| compound | symmetry | case | functional | remark | result |
|---|---|---|---|---|---|
| Ga2MoWO8F2 | P-4m2, tetragonal | uniaxially strained by -0.8% along [100] | DFT (r2SCAN) | without LO-TO splitting | highest phonon wavenumber at q = 0 (without LO–TO splitting) 1030 cm⁻¹ |
| Sr2Rh | Fm-3m, cubic | - | PET-OMat-S (machine-learned potential) | - | volume 33.0 Å^3/atom |
| Zr2AlC | R-3m | on the lattice of Zr2GaC | hybrid DFT (HSE06) | - | theoretical VBM–CBM gap 0.00 eV |
| Cs2KMoBr3F3 | Fmm2, orthorhombic | - | BEEF-vdW | doubtful | hole eff. mass (directional harmonic avg.) 7.261 m₀ |
| InGa2Al | Pmmm, orthorhombic | - | optB88-vdW | doubtful: it includes the strain energy of another functional's geometry | formation energy from the elements 0.07 eV/atom |
| Sc4AsSbBi2 | P2/m | - | DFT (PBEsol) | - | formation energy from the elements -0.95 eV/atom |
| Cd2SnSiP4 | I-4, tetragonal | under biaxial strain of +2.4% in the (110) plane, other dimensions fixed | DFT (r2SCAN) | doubtful | mean electronic dielectric constant ε∞ 10.48; n∞ (orientational average) 3.237 |
| MgAl2GeN4 | I-42m, tetragonal | - | DFT (PBEsol) | - | n∞ (orientational average) 2.205; refractive index difference ne − no 0.051 |
| Li2SnGeSe2S2 | Cm, monoclinic | - | DFT (r2SCAN) | - | formation energy from the elements -0.84 eV/atom |
| Zr2AlN | R3m | on the lattice of Zr2GaN | LAK | - | density of states within about 0.2 eV of the Fermi energy 0.370 states/eV per atom; average electron speed at the Fermi level 5.043 10⁵ m/s |
| Zr4C5 | I4/m, tetragonal | - | MACE-MPA-0 (machine-learned potential) | - | VRH shear modulus G 93.27 GPa; isotropic Young's modulus in the Voigt–Reuss–Hill (VRH) scheme 237.0 GPa; elastic stiffness coefficient c11 276.9 GPa; elastic stiffness coefficient c12 89.79 GPa; elastic stiffness coefficient c13 124.0 GPa; elastic stiffness coefficient c33 332.7 GPa |
| TaIr2 | Cmcm | - | optPBE-vdW | - | volume 15.8 Å^3/atom |
| CdI3 | C2, monoclinic | - | PET-OMat-S+D3(BJ) (machine-learned potential) | doubtful: it relaxed to a cell whose proportions differ from the given one's by over 8% | volume 40.6 Å^3/atom |
| BaSrWMoO8 | I-4 | - | DFT (PBEsol) | - | total (electronic + ionic) dielectric constant 9.9 |
| CdN6 | C2, monoclinic | uniaxially strained by -1.2% along [100] | DFT (PBEsol) | - | total energy per atom referenced to zero strain 0.188 meV per atom; uniaxial stress σ (positive in tension) -0.357 GPa |
| Al3AsSb2 | I-4m2, tetragonal | uniaxially strained by +1.5% along [001] | TASK | - | theoretical lowest direct bandgap 1.995 eV |
| VPd2Au | Fmmm, orthorhombic | - | PBEsol+DMFT | - | largest screened d-shell local moment in the paramagnetic phase 1.655 μ_B; max. d-shell μ_inst 2.450 μ_B; quasiparticle mass enhancement 2.749 |
| In4PAs2Sb | I-4, tetragonal | - | GFN1-xTB (tight binding) | - | volume 29.1 Å^3/atom |
| Sr2AgP | R-3m, rhombohedral | - | hybrid DFT (HSE06) | - | volume 33.9 Å^3/atom |
| SrTi2Pt2 | I4/mmm, tetragonal | cell parameters taken from SrZr2Pt2 | PBEsol+DMFT | - | largest screened d-shell local moment in the paramagnetic phase 0.203 μ_B; max. d-shell μ_inst 1.667 μ_B; quasiparticle mass enhancement 1.196 |
| PbGe3 | I-42d | - | r²SCAN+rVV10+SOC | - | formation energy from the elements 0.15 eV/atom |
| Cd3HgS4 | P-43m, cubic | - | hybrid DFT (HSE06) | - | formation energy from the elements -0.65 eV/atom |
| Rh2Ni3 | Immm, orthorhombic | under biaxial strain of -1.5% in the (100) plane, other dimensions fixed | optB88-vdW | - | magnetic moment 0.17 Bohr magnetons per atom |
| La2Hf2O7 | C2/m, monoclinic | - | OFR2 | - | theoretical lowest direct bandgap 4.238 eV |
| Mg4RhAg | P4/mmm, tetragonal | at 3 gigapascals | HISS+SOC | - | density of states within about 0.2 eV of the Fermi energy 0.214 states/eV per atom |
| CdZnSeTe | P3m1 | -4.5% biaxial strain in the (0001) plane, other dimensions held | Stillinger-Weber (force field) | - | total energy per atom referenced to zero strain 54.41 meV per atom; avg. in-plane stress (+ = tension) -8.359 GPa |
| Sn4GeSi3 | R3m | - | GFN1-xTB (tight binding) | without LO-TO splitting | highest phonon wavenumber at q = 0 (without LO–TO splitting) 364 cm⁻¹ |
| SrCuAgPbSSe3 | P1 | - | DFT (PBEsol) | without LO-TO splitting | highest phonon wavenumber at q = 0 (without LO–TO splitting) 317 cm⁻¹ |
| FrScO2 | P63/mmc, hexagonal | - | DFT (r2SCAN) | - | lowest optical-branch frequency at the BZ center (negative for an imaginary mode) 35.14 cm⁻¹; mean electronic dielectric constant ε∞ 4.462; n∞ (orientational average) 2.112; refractive index difference ne − no -0.130 |
| TlRhF6 | R-3, rhombohedral | - | DFT (r2SCAN) | without LO-TO splitting | highest phonon wavenumber at q = 0 (without LO–TO splitting) 524 cm⁻¹ |
| Ti6Cd2Cu | Fmmm, orthorhombic | - | MACE-MPA-0 (machine-learned potential) | - | Debye temperature derived from elastic moduli 320.3 K |
| Ga4AsSb3 | Amm2, orthorhombic | - | optB86b-vdW | - | volume 27.8 Å^3/atom |